crystal, case, method, remark, energy to move a solute from an interstitial site in bulk MoSi₂ to the MoSi₂ fracture surface (negative if bound) [eV]
interstitial B at the coincidence interface of tetragonal MoSi₂(110) with Ti-terminated TiN(111), "one solute atom per 0.71 nm², with TiN strained 0.9% and 0.6% to fit a 4:9 surface-cell match at 0.1° rotation", r²SCAN, "not checked against measurements; an idealized interface, with no sites tried inside the TiN; the conductor would break within itself first", -1.90